formula  space group  method  modulus of rigidity (G) [GPa]  elastic modulus [GPa]  lateral contraction ratio ν  crystal density [g/cm^3]  bulk modulus of elasticity [GPa]  elastic anisotropy index Aᵁ  lab value
Ni1 Pt1 Rh1 W1  I4̄m2  r²SCAN  135  353  0.30  16.4  300  0.68  -
Al1 Au1 Ni1 Zr1  P3̄m1  r²SCAN  70.0  182  0.30  9.40  153  0.36  -
Ba1 Ga1 Ge1 Ir2  I4mm  r²SCAN  54.3  132  0.21  10.6  68.9  0.78  -
Ba2 N2 S1  C2/c  r2SCAN+rVV10  26.8  67.7  0.26  4.60  47.7  1.7  -
Sr2ZnSi2O7  P-421m  r²SCAN  47.2  122  0.29  4.10  97.6  0.08  -
Ca2 Rh3 Si1  R3̄m  r²SCAN  56.1  147  0.31  6.76  129  0.48  -
Au2 Rh1 Zn8  C2/m  r²SCAN  20.6  57.9  0.40  10  94.7  6.0  -
Cu1 In1 S1 Te1  R3m  r2SCAN+rVV10  17.1  46.8  0.37  5.49  60.8  1.7  -
BaCa2(PO4)2  R-3  r²SCAN  34.0  90.3  0.33  4.15  88.3  2.9  -
As1 Li1 Mn1  P4/nmm  r²SCAN  36.1  86.6  0.20  4.17  48.0  0.04  density 4.02 g/cm³ (LiMnP type, measured density)
Mg1 O8 Sc2 V2  C2  r2SCAN+U  54.3  141  0.30  3.48  108  0.89  -
Ge1 In2 Ni1 O6  R3  r2SCAN+U  82.3  214  0.30  6.92  174  0.22  -
Bi1 Pd6 Sr2  C2/m  r²SCAN  23.5  65.0  0.38  9.08  89.4  1.2  -
Mn4 Nb5 P4  I4/m  r²SCAN  114  284  0.25  7.49  186  0.30  -
Mg1 Nb1 Pt6  P4/mmm  r²SCAN  101  266  0.31  17.4  234  0.34  -
Co1 I4 Rb2  P2₁/m  r2SCAN+U+rVV10  4.6  12.2  0.32  4.16  11.3  3.8  density 4.02 g/cm³ (Sr2GeS4 type, single crystal, measured density)